Task: estimate the r2SCAN meta-GGA result for TiPt2Ga2 (space group Pmmn).
Answer: wavelength of the reflectance dip 620 nm and minimum reflectance of the dip 50 %